Computed values

We ran PBEsol ΔSCF on r2SCAN+rVV10 geometries on a Si atom (in C6H19N2Si, which has no bond to the surface; bonded to 2 N and 2 C) of reacted SiMe2(NMe2)2 (turned into C6H19N2Si (with H from the slab, with no bond to the surface)) on (001)-oriented anatase TiO₂ after surface hydroxylation (4.7 × 10¹⁴ terminal OH groups/cm²) (0.78 nm⁻² coverage) (remark: its lab check passed, but had no case like this; the real surface's full reconstruction is left out; other products may be lower) and found that its Si 2p3/2 binding energy (referenced to the vacuum level of the adsorbate-free surface, calibrated to one measured line) is 107.31 eV.
When the gas-phase dissociation Ta(tBu)F4⁺ → TaF4 + tBu⁺ is calculated with ωB97M-V//ωB97X-D3(BJ) (remark: not checked against measurements), the ΔE_diss(0 K) is 0.52 eV.